1. LaAlSe3 (P63/mmc): DFT (LDA) (remark: doubtful: the gap is so narrow that the bands may be inverted) electron effective mass 0.23 m₀